First-principles data

cubic CdS in F-43m, cubic, -1% uniaxial strain parallel to [001] / PBEsol / minimum optical phonon frequency ω_min at the Γ point (imaginary modes negative) 233.2 1/cm
Sr2RuNbO6 in P4/mcc, tetragonal / HSE06 / net magnetization 0.0 Bohr magnetons per atom
Ta2CN in Pmmm, Pmmm order / revTPSS / density of states within about 0.4 eV of the Fermi energy 0.360 states/eV per atom
TaW3S8 in Pmm2, orthorhombic, at 8 GPa / r2SCAN+D3(BJ) / volume per atom 16 Å³ per atom
B2NP in R3m / MS2 / electron band mass 0.40 m_0
2H-Au / r2SCAN (remark: without LO-TO splitting) / ω_max(Γ) 134 1/cm
ordered Ga0.5Al0.5Sb0.25As0.75 in Amm2, orthorhombic, +1.5% axial strain along [010] at fixed cross-section / PBEsol / avg. NN distance rNN 2.493 Å / shortest center-to-vertex distance in the Sb coordination polyhedron 2.593 Å / longest Sb bond length in the first coordination shell 2.610 Å
HfSeTe, two-dimensional crystal / r2SCAN / calculated electronic band gap 0.3 eV